- tetragonal Zr6AuAg(100) slab in I4/mmm, thickness t = 6.7 Å: EAM (force field) E_surf 1.32 J/m^2
- MgAgAs-type ErAuSn(110) slab, thickness t = 4.7 Å: v2-sregTM workfunction 3.58 eV
- tetragonal Pt5Au4(110) slab in I4/mmm, thickness t = 12.0 Å: DFT (LDA) workfunction 5.60 eV
- monoclinic PtTeSe4 in C2/m, Sb_{Se} (2-fold site), 1 of 24 replaced: N12 (remark: doubtful: it includes the strain energy of another functional's geometry) substitutional energy -0.19 eV
- RhAuCuZn in F-43m, (110) surface, 6.4 Å film: hybrid DFT (HSE06) D(E) averaged from about 0.2 eV below to about 0.2 eV above EF 0.252 states/eV per atom
- Hf4Ru3Ir in I4/mmm: DFT (PBEsol) D(E) averaged from about 0.2 eV below to about 0.2 eV above EF 0.557 states/eV per atom, G_VRH 71.74 GPa, Young's modulus (Voigt–Reuss–Hill average) 193.6 GPa, c11 323.5 GPa, c12 153.7 GPa, c13 165.1 GPa
- tetragonal Zr4AlAs(101) slab in P4/mcc, thickness t = 6.3 Å: DFT (PBEsol) workfunction 3.58 eV
- monoclinic CaV4O10 in Pm, Zr_{V} (site 1 of 4), 1 of 8 replaced: DFT (r2SCAN) substitutional energy -1.90 eV
- SnAs (tin arsenide), (110) film, ≈12 Å thick, Sn → Al substitution at the outermost Sn sites: DFT (r2SCAN) workfunction 4.59 eV
- trigonal K3Cl2I in P-3m1: hybrid DFT (HSE06) calculated Eg (direct) 4.678 eV, direction-averaged hole mass mh (harmonic mean) 1.294 mₑ
- Nb4BSi in P4/mcc, W substituting for Nb, 1 in 16: PET-MAD-S 1.6 (machine-learned potential) (remark: doubtful: the cells may differ in a second way, such as a distortion that only some of them made, so their differences needn't come from the stated change) substitutional energy 0.04 eV
- orthorhombic copper germanium selenide in Imm2, Si_{Se} (next to 2 Cu and 2 Ge), 1 of 15 replaced: DFT (PBEsol) (remark: doubtful: it relaxed to a cell whose proportions differ from the given one's by over 8%) substitutional energy 1.02 eV
- rhombohedral ZrNb2N3 in R32, C_{N}, 4.17% C substitution: rev-vdW-DF2 D(E) averaged from about 0.4 eV below to about 0.4 eV above EF 0.344 states/eV per atom
- tetragonal AuAl8(001) slab in I4/mmm, thickness t = 8.0 Å: DFT (LDA) D(E) averaged from about 0.2 eV below to about 0.2 eV above EF 0.464 states/eV per atom
- hexagonal GeI2 (germanium diiodide) in P63mc, sheet, 4 layers thick: rVV10 CBM effective mass 0.22 mₑ
- orthorhombic La8SiSb5Bi2 in Fmmm, middle dopant pair: hybrid DFT (HSE06) D(E) averaged from about 0.4 eV below to about 0.4 eV above EF 0.333 states/eV per atom
- tetragonal ScRu2Ge2 in I4/mmm, Ga_{Ge}, 25% Ga substitution: DFT (r2SCAN) D(E) averaged from about 0.4 eV below to about 0.4 eV above EF 0.514 states/eV per atom
- orthorhombic Sr2Au in Pnnm: HSE12s D(E) averaged from about 0.4 eV below to about 0.4 eV above EF 0.583 states/eV per atom
- monoclinic Hf2Nb3C2N3(100) slab in C2/m, thickness t = 18.4 Å: r2SCAN+SOC workfunction 4.60 eV
- monoclinic RbFeSe2 in C2/c: DFT (PBEsol) calculated maximum bandgap in the neighbourhood of the Fermi energy 0.339 eV, calculated electronic gap between occupied and empty levels 0.339 eV
- B2 rhodium aluminide: hybrid DFT (HSE06) D(E) averaged from about 0.4 eV below to about 0.4 eV above EF 0.191 states/eV per atom
- rhombohedral Ba2PI in R-3m: HSE12 calculated maximum bandgap in the neighbourhood of the Fermi energy 2.298 eV, calculated electronic gap between occupied and empty levels 2.298 eV
- Ba2Au3AgGa4 in C222: DFT (PBEsol) a-axis lattice constant 6.515 angstrom, unit cell dimension b 6.522 angstrom, c lattice constant 10.42 angstrom
- rhombohedral RaWF6(11-20) slab in R-3m, thickness t = 7.6 Å: r2SCAN+SOC electron affinity (EA) 3.54 eV